We ran r2SCAN on an O atom (bonded to 1 In and 2 Ga; 2.96 Å from the defect) at an O vacancy holding two H (charge +2; as one H on metal and a hydroxyl; the missing O was bonded to 2 In and 1 Ga; nearest metals Ga at 1.8 Å, In at 2.1 Å, In at 3.0 Å, Ga at 3.7 Å and Ga at 3.7 Å) in amorphous InGaZnO₄ (remark: not checked against measurements; a learned potential made the glass; without the cell's charged background, about 0.2 eV higher per unit of positive charge; with the core hole its sign may differ) and found that its initial-state O 1s binding-energy shift (relative to its element's mean in the defect-free film) is 0.11 eV and its initial-state O 1s binding-energy shift (relative to the same atom without the defect) is 0.11 eV.

When the reaction O-H* + HfCl4 → O-HfCl3* + HCl at a full inhibitor layer of aniline (bound by aniline → C6H6N* + H*; 1.4 per nm²) on dehydrated a-SiO₂ (1.4 free OH nm⁻², strained and exposed Si) (1.45 nm² cell, gas at 10 Pa) is calculated with transition-state theory on rev-vdW-DF2//r2SCAN+rVV10 (remark: not checked against measurements; one patch of a glass that a learned potential made; the slab has a lower form; with estimated vibrations), the Arrhenius activation energy of the reaction from the adsorbed state (250 °C) is 0.54 eV, the log10 of the rate constant of the reaction from the adsorbed state in s⁻¹ (250 °C) is 7.9, the log10 of the reverse rate constant in s⁻¹ (250 °C) is 8.4, the Arrhenius activation energy of desorption of the gaseous product (250 °C) is 0.35 eV, the log10 of the rate constant of desorption of the gaseous product in s⁻¹ (250 °C) is 12.0 and the log10 of the reaction probability per collision (250 °C) is -1.5.